Calculated properties

## Ta4MoC5 (R-3m), -0.75% biaxial strain in the (10-10) plane
PBEsol results
D(E) averaged from about 0.2 eV below to about 0.2 eV above E_F: 0.356 states/eV per atom
elastic strain energy: 2.760 meV per atom
half-trace of the in-plane stress tensor (compression negative): -5.304 GPa

## orthorhombic MgAlB2C2 (Pmm2, #25)
PBEsol results
D(E) averaged from about 0.2 eV below to about 0.2 eV above E_F: 0.188 states/eV per atom

## hexagonal NbWS4 (P-6m2, #187), +2% axial strain in the [11-20] direction
PBE+D3(BJ) results
D(E) averaged from about 0.2 eV below to about 0.2 eV above E_F: 0.430 states/eV per atom
elastic strain energy: 4.281 meV per atom
uniaxial stress (tension positive): 3.702 GPa

## hexagonal TaMoS2Te2 (P-6m2, #187), -0.8% axial strain in the [0001] direction
LDA results
D(E) averaged from about 0.2 eV below to about 0.2 eV above E_F: 0.647 states/eV per atom
elastic strain energy: 0.420 meV per atom
uniaxial stress (tension positive): -0.495 GPa

## orthorhombic TiW (Cmmm, #65), ε_biax = -3% in the (001) plane
WC results
D(E) averaged from about 0.2 eV below to about 0.2 eV above E_F: 1.415 states/eV per atom
average v_F: 4.047 10⁵ m/s

## Mo2NbN3 (P-6), +0.75% uniaxial strain along [0001]
revTPSS results
D(E) averaged from about 0.2 eV below to about 0.2 eV above E_F: 0.799 states/eV per atom

## rhombohedral Mo2Ta3N5 (R-3m, #166), at 20 GPa
r2SCAN+SOC results
remark: doubtful
D(E) averaged from about 0.2 eV below to about 0.2 eV above E_F: 0.457 states/eV per atom

## tetragonal Co2GaAl (P4/mmm, #123), ε_biax = +1.6% in the (100) plane
r2SCAN results
D(E) averaged from about 0.2 eV below to about 0.2 eV above E_F: 0.500 states/eV per atom
average v_F: 2.473 10⁵ m/s

## monoclinic HfNbMo2 (P2/m, #10)
PBEsol results
D(E) averaged from about 0.2 eV below to about 0.2 eV above E_F: 1.055 states/eV per atom
average v_F: 4.371 10⁵ m/s

## hexagonal FeB3N4 (P-6m2, #187), at 0.5 GPa
PBE+D3(BJ) results
D(E) averaged from about 0.2 eV below to about 0.2 eV above E_F: 0.171 states/eV per atom

## trigonal WSnS3Se (P3m1, #156)
PBEsol results
D(E) averaged from about 0.2 eV below to about 0.2 eV above E_F: 0.216 states/eV per atom

## orthorhombic FeCoP (Amm2, #38)
PBE results
D(E) averaged from about 0.2 eV below to about 0.2 eV above E_F: 0.525 states/eV per atom
spin polarisation near the Fermi level: -66.68 %
largest single-site spin moment (m_max): 1.974 μ_B

## Sr2CuWS6 (Fm-3m)
vdW-DF2 results
D(E) averaged from about 0.2 eV below to about 0.2 eV above E_F: 0.503 states/eV per atom

## CsAlSTe (Pmm2)
PBEsol results
D(E) averaged from about 0.2 eV below to about 0.2 eV above E_F: 0.093 states/eV per atom

## trigonal GeSn2C3 (P3m1, #156), at 6 GPa
rev-vdW-DF2 results
D(E) averaged from about 0.2 eV below to about 0.2 eV above E_F: 0.250 states/eV per atom

## trigonal CoAg (P-3m1, #164)
LAK results
D(E) averaged from about 0.2 eV below to about 0.2 eV above E_F: 0.563 states/eV per atom
average v_F: 5.040 10⁵ m/s
spin polarisation near the Fermi level: -53.63 %
largest single-site spin moment (m_max): 2.093 μ_B

## orthorhombic Cr2PBr2I (Pmm2, #25), +1.5% [100]/[001] shear strain
rev-vdW-DF2 results
D(E) averaged from about 0.2 eV below to about 0.2 eV above E_F: 0.317 states/eV per atom
spin polarisation near the Fermi level: 99.93 %
largest single-site spin moment (m_max): 3.211 μ_B
elastic strain energy: 0.152 meV per atom
shear stress τ: 0.129 GPa

## orthorhombic TiTaC2 (Pmmn, #59), +1.5% [001]/[100] shear strain
r2SCAN+rVV10 results
D(E) averaged from about 0.2 eV below to about 0.2 eV above E_F: 0.283 states/eV per atom
elastic strain energy: 1.937 meV per atom
shear stress τ: 3.866 GPa

## tetragonal YNi2B2C (I4/mmm, #139)
PBEsol results
D(E) averaged from about 0.2 eV below to about 0.2 eV above E_F: 0.479 states/eV per atom

## Pt3Cd (Pm-3m), on the lattice of Pt3Zn
PBEsol results
D(E) averaged from about 0.2 eV below to about 0.2 eV above E_F: 0.872 states/eV per atom

## TiSnS4 (P-4m2), on the lattice of HfSnS4
PBE results
remark: doubtful
D(E) averaged from about 0.2 eV below to about 0.2 eV above E_F: 0.095 states/eV per atom

## rhombohedral Ti2CN (R-3m, #166)
PBE results
D(E) averaged from about 0.2 eV below to about 0.2 eV above E_F: 0.335 states/eV per atom
average v_F: 5.890 10⁵ m/s

## rhombohedral WTiCAl (R3m, #160)
optB86b-vdW results
D(E) averaged from about 0.2 eV below to about 0.2 eV above E_F: 0.607 states/eV per atom
average v_F: 3.245 10⁵ m/s

## TiZrN2 (P-6m2), on the lattice of HfZrN2
PBE results
D(E) averaged from about 0.2 eV below to about 0.2 eV above E_F: 0.334 states/eV per atom
average v_F: 3.667 10⁵ m/s

## rhombohedral CoAl (R-3m, #166)
PBE results
D(E) averaged from about 0.2 eV below to about 0.2 eV above E_F: 0.902 states/eV per atom
average v_F: 3.328 10⁵ m/s
spin polarisation near the Fermi level: -41.79 %
largest single-site spin moment (m_max): 0.763 μ_B
energy relative to the CsCl-type phase: 348.1 meV per atom

## tetragonal CrTaC2 (P4/mmm, #123)
PBE results
D(E) averaged from about 0.2 eV below to about 0.2 eV above E_F: 0.506 states/eV per atom
average v_F: 3.371 10⁵ m/s
spin polarisation near the Fermi level: 45.39 %
largest single-site spin moment (m_max): 2.009 μ_B

## tetragonal La2BiAlO6 (P4/mmm, #123)
LAK results
remark: doubtful
D(E) averaged from about 0.2 eV below to about 0.2 eV above E_F: 0.254 states/eV per atom

## α-W
PBE results
D(E) averaged from about 0.2 eV below to about 0.2 eV above E_F: 0.459 states/eV per atom
average v_F: 8.259 10⁵ m/s
G_H: 157.2 GPa
polycrystalline Young's modulus (Hill): 403.6 GPa
single-crystal elastic constant C11: 526.8 GPa
single-crystal elastic constant C12: 202.6 GPa
experimental value: shear modulus = 150 GPa (approximate), Young's modulus = 407 GPa (bcc, 293 K), C11 = 501 GPa (bcc), C12 = 206 GPa (single crystal)

## cubic Sr2CuAsO6 (Fm-3m, #225)
SCAN results
D(E) averaged from about 0.2 eV below to about 0.2 eV above E_F: 0.461 states/eV per atom

## trigonal AgBi2Sb2 (P-3m1, #164), at 2 GPa
PBEsol results
D(E) averaged from about 0.2 eV below to about 0.2 eV above E_F: 0.464 states/eV per atom

## HfWCSi (R3m), -2% biaxial strain in the (0001) plane
LDA results
D(E) averaged from about 0.2 eV below to about 0.2 eV above E_F: 0.564 states/eV per atom
average v_F: 4.039 10⁵ m/s

## Pt2GeSi (Pmc21), -1.2% uniaxial strain along [001]
PBE results
D(E) averaged from about 0.2 eV below to about 0.2 eV above E_F: 0.238 states/eV per atom